[r²SCAN] a-InGaZnO4, Zn atom (bonded to 4 O; 2.58 Å from the defect) at interstitial H (charge -1; as H on metal; nearest metals Zn at 1.6 Å, In at 1.9 Å, Zn at 2.6 Å, Ga at 3.0 Å and In at 3.3 Å) (remark: not checked against measurements; a learned potential made the glass; usually not the lowest form at this charge; without the cell's charged background, about 0.2 eV higher per unit of positive charge; with the core hole its sign may differ): initial-state Zn 1s core-level binding energy shift relative to the Zn average in the defect-free film = 0.22 eV, initial-state ΔBE(Zn 1s) vs. the same atom without the defect = 0.19 eV